Calculated properties

## rhombohedral MoSTe in R3m, free-standing 2D crystal, 4 monolayers
PBE+D3(BJ) results
remark: doubtful
work function φ: 5.80 eV

## Sn3PtTe8 in P-3m1, (10-10) surface, 3.7 Å film
GGA-PBEsol results
work function φ: 4.66 eV

## tetragonal Ga3Ir in P42/mnm, (100) facet, 13.0 Å slab
r2SCAN meta-GGA results
work function φ: 4.83 eV

## Ta6Mo in C2/m, (001) surface, 14.5 Å film
GGA-PBE results
work function φ: 3.83 eV